Computed values

hexagonal cobalt (P6₃/mmc), large two-dimensional adatom island on the (10-10) face, unreconstructed surface, 2D Wulff shape from step edges parallel to [-12-10] and [0001], T = 0 K | LDA on rescaled PBEsol geometries (remark: the same calculation in r2SCAN+rVV10 missed its lab check) | ratio of the island's greatest width to its least 1.64 | share of the island's perimeter (taken by the step along [-12-10]) 57 % | share of the island's perimeter (taken by the step along [0001]) 43 %